Within r²SCAN+rVV10, the reaction RuCpEt(CO)2 → RuC9H10O2* (in which the surface's Si-N bond parts; RuCpEt(CO)2 = dicarbonyl(cyclopentadienyl)(ethyl)ruthenium) at a full inhibitor layer of acetic acid (bound by AcOH + NH2* → C2H3O2* + NH3; 4.3 per nm²) on amorphous Si3N4 with 4.3 NH2 and 4.3 NH per nm² (1.16 nm² cell) (remark: one patch of a glass that a learned potential made; the slab has a lower form) is found to have a Bader charge of the reacting Si atom at the transition state of 3.18 e, a Bader charge of the reacting N atom at the transition state of -1.65 e, a Bader charge of the reacting C atom at the transition state of 0.96 e and a Bader charge of the reacting O atom at the transition state of -1.28 e. The reaction OH* + pyrrole → NC4H4* + H2O on methylated amorphous SiO2 (a model of SiOCH), with 2.8 Si-CH3 and 1.4 OH per nm² (1.45 nm² cell) was studied in r²SCAN+rVV10 (remark: one patch of a glass that a learned potential made; the slab may have a lower form), where its Bader charge of the reacting Si atom at the transition state equals 3.34 e, its Bader charge of the reacting O atom at the transition state equals -1.34 e, its Bader charge of the reacting N atom at the transition state equals -1.47 e and its Bader charge of the reacting H atom at the transition state equals 0.60 e.